r2SCAN gives beryllium interstitial in methylated silica glass (SiCOH) with two methyls per three silicon atoms (charge state 0, averaged over cells) (remark: not checked against measurements; the glass is a bond-switching model; charge or spin leaves the guest in some cells; a lower path may be missing) an effective migration barrier over 10 Å, measured from the lowest site of 3.36 eV.